Computed values

[N12] trigonal In2OTi6 (P-3m1): density of states within about 0.2 eV of the Fermi energy = 1.162 states/eV per atom
[DFT-r2SCAN] trigonal Al2Au2LaZn (P-3m1): density of states within about 0.2 eV of the Fermi energy = 0.475 states/eV per atom, Drude plasma energy ħω_p averaged over directions = 5.092 eV, intraband plasma frequency ωp (E ∥ ab) = 5.691 eV, c-axis Drude plasma frequency = 3.609 eV, mean ρ0 × λ over crystal directions = 12.78 10⁻¹⁶ Ω m², (ρλ)_ab = 10.78 10⁻¹⁶ Ω m²
[DFT-HSE06] ScAgCuIn (F-43m), +2% biaxial strain in the (001) plane, other dimensions held: theoretical band-gap energy = 0.0 eV
[rev-vdW-DF2] tetragonal La4S3Sn (I4/mmm): mean atomic volume = 28 Å3/atom
[DFT-PBEsol] orthorhombic AlLiO6Si2 (C222): heat of formation = -2.9 eV atom⁻¹ [lab value: AlLiO6Si2 (α spodumene, C2/c): formation enthalpy = -730.1 kcal/mol (298 K)]
[DFT-r2SCAN] tetragonal NiRhY2 (P4/mmm) (remark: without LO-TO splitting): highest phonon wavenumber at q = 0 (without LO–TO splitting) = 203 cm^-1
[DFT-r2SCAN] rhombohedral Ag2Au3Ca (R3m): mean atomic volume = 20 Å3/atom
[DFT-r2SCAN] Al4PAs2Sb (P-42m): mean atomic volume = 24 Å3/atom
[LAK] monoclinic CuGaHg2S2Te2 (C2) (remark: doubtful: it includes the strain energy of another functional's geometry): heat of formation = -0.3 eV atom⁻¹
[DFT-PBEsol] monoclinic Ag5Ba2BiS3Se3 (Cm): mean atomic volume = 24 Å3/atom
[DFT (LDA)] Fe2AlGa3O8 (R-3m) (remark: not the ground state; doubtful: it includes the strain energy of another functional's geometry): heat of formation = -2.1 eV atom⁻¹
[DFT-PBEsol] rhombohedral GeLu2MgO6 (R3) (remark: doubtful: two programs disagree under PBEsol): mh* (harmonic average over directions) = 2.228 m0
[DFT-r2SCAN] hexagonal N2W (P-6m2), (10-10) in-plane biaxial strain of +1.2%: static relative permittivity = 14
[DFT-PBEsol] Sr2PbSnO6 (P21/c), at 4 GPa (remark: without LO-TO splitting): highest phonon wavenumber at q = 0 (without LO–TO splitting) = 671 cm^-1
[DFT-HSE06] MnPtNi4 (Cmmm): density of states within about 0.2 eV of the Fermi energy = 0.289 states/eV per atom, spin polarization near the Fermi level = -26.41 %, maximum local spin moment = 4.169 μB
[DFT-PBEsol] rhombohedral Al2PSb (R3m), at 4 gigapascals: mean atomic volume = 23 Å3/atom